compound & symmetry & system & theory & remark & result & experiment \\
\hline
tetragonal Ta3Nb2Ru5 & P4/mmm & under biaxial strain of -1% in the (110) plane & PBEsol & - & DOS within ~0.2 eV of EF 1.002 states/eV per atom; avg. in-plane stress (+ = tension) -2.968 GPa & - \\
wurtzite SiGe & P63mc & - & HSE03 & - & theoretical band gap 0.87 eV & Si0.5Ge0.5 (alloy, amorphous): optical gap = 1.45 eV (film, hydrogenated a-Si,Ge:H, about 50 at.% Ge, glow discharge, Tauc plot) \\
rhombohedral InScO3 & R3m & - & r²SCAN & - & average electron effective mass 0.31 m₀ & - \\
trigonal RuMoN2 & P3m1 & - & HSE06 & - & theoretical band gap 0.00 eV & - \\
trigonal MgCdZn2O4 & P3m1 & +2.25% uniaxial deformation along [11-20] & TPSS & - & theoretical direct band gap 0.460 eV & - \\
tetragonal AgAuRe2O8 & I-4 & - & LDA & - & average electron effective mass 0.77 m₀ & - \\
hexagonal LiC & P-6m2 & - & PBEsol+D3(BJ) & doubtful: it includes the strain energy of another functional's geometry & relative energy E_rel (reference: Immm structure) 1422 meV atom⁻¹ & - \\
trigonal Cd2Mn2SeTe3 & P3m1 & - & WC & - & net magnetic moment μ 1.21 μB per atom & - \\